DFT results

We ran r²SCAN+rVV10 on wurtzite AlN (P63mc) and found that its shear modulus G is 132 GPa and its Young modulus is 328 GPa. Experimentally, it has a shear modulus of 131 GPa and a Young's modulus of 345 GPa (bulk value).